Calculated properties

Compound, Space group, Functional, Result
CaLa2MnO6, R-3, r²SCAN+U, electron mass (in the ab plane) 2.7 m_e; electron mass (along c) 2.6 m_e
CaAuIn5, P4/mmm, r2SCAN, states at the Fermi level per eV per atom of its element (Ca 3d) 0.32; states at the Fermi level per eV per atom of its element (Au 5d) 0.11; states at the Fermi level per eV per atom of its element (In 5s) 0.11; states at the Fermi level per eV per atom of its element (In 5p) 0.34